DFT results

DFT (r2SCAN) predicts that monoclinic LiGa(SeO₄)₂ (C2/m) has a me* of 0.54 m_e. r²SCAN+rVV10 shifted to the HSE06 gap gives triclinic C₂₆H₁₀F₂N₄S₂ (P1̄) a direct absorption onset at α = 10 μm⁻¹ of 1.54 eV and an ideal PCE at 0.5 μm absorber thickness (direct transitions only) of 24.9 %. r²SCAN+rVV10 gives monoclinic NaPaBrCl₄ (C2/m) a density of states effective mass for electrons of 18 m_e, a CB effective density of states at room temperature of 1.9e+21 cm⁻³, an energy difference from the first conduction band to the next with the same spin of 0.12 eV, a hole density-of-states effective mass of 28 m_e, a NV (300 K) of 3.7e+21 cm⁻³ and a splitting between the top valence band and the next same-spin band of 2.65 eV. r²SCAN+U gives rhombohedral MoSiP₃O₁₁ (R3̄c) an avg. Bader vol. (Mo) of 12.7 Å^3, an avg. Bader vol. (Si) of 2.7 Å^3, an avg. Bader vol. (P) of 2.8 Å^3 and an avg. Bader vol. (O) of 16.4 Å^3. r²SCAN+rVV10 gives monoclinic Hf₄Fe₂Bi₅ (P2/m) a shortest Fe–Fe distance of 2.47 angstrom, a shortest Hf–Fe distance of 2.56 angstrom, a shortest Fe–Bi distance of 2.88 angstrom and a shortest Hf–Bi distance of 3.04 angstrom. DFT (r2SCAN) predicts that SrCu2Si (Pmmn) has a computed VBM–CBM gap of 0.0 eV. DFT (r2SCAN) predicts that orthorhombic NbVW₆ (Cmmm) has an ε2 at 3 eV excluding the intraband (Drude) term of 20 and an ε2 at 5 eV excluding the intraband (Drude) term of 23. DFT (r2SCAN) gives ScPdAuIn (F-43m) a computed VBM–CBM gap of 0.0 eV.